LDA gives the (010) facet of Cu2GeSeTe2 (No. 44) (d_slab = 12.3 Å) (remark: doubtful) a density of states within about 0.2 eV of the Fermi energy of 0.324 states/eV per atom.

r²SCAN-L gives Ge2Ru2Yb (No. 139) a density of states within about 0.2 eV of the Fermi energy of 0.436 states/eV per atom.

GGA-PBEsol gives the (11-20) facet of AsCaPt (No. 187) (d_slab = 4.2 Å) a density of states within about 0.2 eV of the Fermi energy of 0.672 states/eV per atom.

r²SCAN predicts that the (100) surface of CrAl (P4/nmm) (11.9 Å film) has a density of states within about 0.2 eV of the Fermi energy of 0.603 states/eV per atom.

GGA-PBEsol gives the (10-10) facet of In3La3Pt2 (No. 189) (d_slab = 20.2 Å) (remark: doubtful) a density of states within about 0.2 eV of the Fermi energy of 0.715 states/eV per atom.

r²SCAN+SOC gives Au2CaMg (No. 166) a density of states within about 0.2 eV of the Fermi energy of 0.447 states/eV per atom and a mean carrier speed at the Fermi energy of 7.264 10⁵ m/s.

GGA-PBEsol predicts that the (110) facet of PdPtScZr (No. 216) (d_slab = 9.3 Å) has a density of states within about 0.2 eV of the Fermi energy of 0.953 states/eV per atom.

r²SCAN gives the (101) facet of GeTi2 (No. 140) (d_slab = 3.9 Å) a density of states within about 0.2 eV of the Fermi energy of 1.238 states/eV per atom.

r²SCAN predicts that a thin (11-20)-oriented layer of C4Ta2WZr (≈8-Å-thick layer) has a density of states within about 0.2 eV of the Fermi energy of 0.404 states/eV per atom.

SCAN+rVV10 gives a (010) film of ScHf5C6 (about 10 Å thick ({110} on the underlying cubic axes)) a density of states within about 0.2 eV of the Fermi energy of 0.355 states/eV per atom.

BLYP predicts that ScRhAu2 (I-4m2) has a density of states within about 0.2 eV of the Fermi energy of 0.419 states/eV per atom and a mean carrier speed at the Fermi energy of 4.928 10⁵ m/s.

optB88-vdW gives Co4Rh (No. 166) a density of states within about 0.2 eV of the Fermi energy of 1.335 states/eV per atom, a spin polarisation near the Fermi level of -42.84 % and a largest single-site spin moment (m_max) of 1.700 μB.